DFT results

Formula	Space group	Method	Remark	Result
Cs1 Na2 Sb1 Se4	I4̄2m	r2SCAN+SOC	-	harmonic mean of the directional hole effective masses 1.683 m_0
Ca3 Ga2 O6	I4/mmm	MS-PBEl	-	harmonic mean of the directional hole effective masses 1.096 m_0
K2TaSBr5	I4mm	rev-vdW-DF2	doubtful	harmonic mean of the directional hole effective masses 1.115 m_0
ZrNiGe half-Heusler	-	DFT-LDA	-	harmonic mean of the directional hole effective masses 0.606 m_0
ScY2AlN4	I-4	GGA-PBEsol	-	harmonic mean of the directional hole effective masses 1.405 m_0; polycrystalline shear modulus in the Voigt-Reuss-Hill approximation 36.32 GPa; Hill Young's modulus E_H 100.3 GPa; elastic stiffness c11 174.1 GPa; elastic stiffness c12 126.6 GPa
Br6 Ca1 Sn2	R3̄m	rVV10	doubtful	harmonic mean of the directional hole effective masses 2.000 m_0
CsPbIrH6	P3m1	MN15-L	-	harmonic mean of the directional hole effective masses 3.995 m_0
Cs1 Sc1 Te2	R3̄m	DFT-LDA	-	harmonic mean of the directional hole effective masses 0.256 m_0
Ba1 Ge1 H1 In1	P3m1	GGA-PBEsol	-	harmonic mean of the directional hole effective masses 0.765 m_0; polycrystalline shear modulus in the Voigt-Reuss-Hill approximation 32.70 GPa; Hill Young's modulus E_H 78.34 GPa; elastic stiffness c11 111.1 GPa; elastic stiffness c12 28.49 GPa
Ba2 Cu1 F1 O2	R3̄m	TASK	doubtful	harmonic mean of the directional hole effective masses 7.128 m_0
C3 In1 N1 Si3	Pm	r²SCAN	doubtful	harmonic mean of the directional hole effective masses 0.617 m_0
NaLiTe	P4/nmm	mBEEF	-	harmonic mean of the directional hole effective masses 0.564 m_0